DFT results

| formula | symmetry | case | functional | result |
|---|---|---|---|---|
| orthorhombic MoTi3CN3 | Amm2 | biaxial ε_∥ = -1%, (001) plane | PBEsol | average DOS within approximately ±0.2 eV of the Fermi level 0.334 states/eV per atom; total energy per atom referenced to zero strain 4.659 meV atom⁻¹; mean biaxial stress (tension positive) -7.757 GPa |
| 1T'-tantalum ditelluride | - | biaxial ε_∥ = -1.5%, (001) plane | r2SCAN | average DOS within approximately ±0.2 eV of the Fermi level 0.334 states/eV per atom |
| orthorhombic Al4PtCo2Ru | Cmmm | - | LDA | average DOS within approximately ±0.2 eV of the Fermi level 0.365 states/eV per atom |
| NiSi | Pmmn | -1.2% biaxial strain in the (100) plane | PBEsol | average DOS within approximately ±0.2 eV of the Fermi level 0.276 states/eV per atom; mean Fermi velocity ⟨v_F⟩ 5.698 10⁵ m/s; total energy per atom referenced to zero strain 2.035 meV atom⁻¹; mean biaxial stress (tension positive) -2.292 GPa |